Task: estimate the DFT (PBEsol) result for the band of the bend of OH bonded to Si (mixed with the motion of the slab's own bonds; Si-O stretch of OH bonded to Si; the 3rd highest in wavenumber of 3 such; one mode per cell) at the reacting site after the step Mo(CO)6 → Mo(CO)5* + CO on α-cristobalite SiO<sub>2</sub>(101) slab bearing 4.9 single silanols (≡Si-OH) per square nanometer of surface (supercell cross-section 1.6 nm²) (remark: not checked against measurements; the product may have lower forms; less sure, as it couples to atoms that were held).
Answer: out-of-plane IR intensity per cell 36 km/mol

Q: What does rev-vdW-DF2 give for the band of the antisymmetric Mo-Cl stretch of Cl bonded to Mo (the lower in wavenumber of 2 such; one mode per cell) at the reacting site after the step Si-H* + MoCl5 → Si-MoCl4* + HCl on H/Si(100)-(2×1) at 1 ML coverage (one H on each dimerized Si) (supercell cross-section 1.2 nm²) (remark: not checked against measurements; the product may have lower forms)?
A: The out-of-plane IR intensity per cell is 0.2 km/mol.